First-principles data

clean Rh(111), surface Rh atom (bonded to 9 Rh, and to N of the adsorbate; 0.3 Å above the adsorbate-free surface's top heavy atom; one of 4 alike) beside reacted Ta(NMe2)5 (split into C8H24N4Ta (on Rh) and C2H6N (on Rh)), surface coverage 1.01 nm⁻² | r2SCAN+rVV10 (remark: other products may be lower) | smallest bonded Rh–Rh distance 2.67 Å | max. Rh-Rh bond distance 2.87 Å | interatomic distance of the Rh-N bond (substrate to adsorbate) 2.18 Å